{"compound": "the gas-phase dissociative ionization e⁻ + Ti(OMe)4(OH2) → Ti(OMe)3(OH2)⁺ + OCH3 + 2 e⁻", "method": "ωB97M-V//ωB97X-D3(BJ)", "remark": "not checked against measurements", "thermodynamic energy threshold E_thr at 0 K [eV]": 9.18}
{"compound": "zinc- and tin-codoped wurtzite GaN, with 8.33% and 8.33% of cation sites occupied, respectively", "system": "0 GPa, Ga40Zn4Sn4N48 quasirandom supercell, single configuration", "method": "DFT (r2SCAN)", "remark": "not checked against measurements", "a-axis lattice constant [Å]": 3.218, "c-axis lattice parameter [Å]": 5.231}
{"compound": "anation of aqueous [TiF(H2O)5]²⁺ by F⁻ yielding [TiF2(H2O)4]⁺ + H2O", "method": "r2SCAN-D4/SMD//B3LYP-D4 with 12 explicit outer waters", "remark": "the same calculation in ωB97M-V/SMD missed its lab check; the method's mean absolute error on like measurements is 1.9 log units", "base-10 logarithm of the binding constant K at 25 °C": 5.4}
{"compound": "hydroxylated m-ZrO2(-111) with 4.5 × 10¹⁴ bridging OH/cm²", "system": "tricarbonyl(trimethylenemethane)ruthenium adsorbed on a full inhibitor layer of butanal (bound by butanal + H* → C4H9O*; 3.0 per nm²), A = 1.33 nm², P = 10 Pa", "method": "transition-state theory on optB88-vdW//r2SCAN+rVV10", "remark": "not checked against measurements; with estimated vibrations", "common logarithm of the fraction of sites occupied by the intact molecule at equilibrium at 250 °C, disregarding reactions": -7.2}